Computed values

compound; case; theory; remark; result
H2 adsorbed on the clean RuAl(110) surface; adsorbed as the whole molecule, 1.00 per square nanometre; r2SCAN+rVV10; partly dissociated, with a bond stretched by over 18%; "q_ads (Bader, net) -0.09 e; Φ(with adsorbate) − Φ(without adsorbate) -0.12 eV"
Ru adatom bearing a cyclic C(CH2)CHCHCHCH ligand on Ru(0001); -; rev-vdW-DF2; -; "total net Bader charge summed over the adsorbate atoms -0.18 e; ΔΦ upon adsorption (1 adsorbate per 1.02 nm²) -1.01 eV; harmonic ν_max of the adsorbate 3159 cm-1"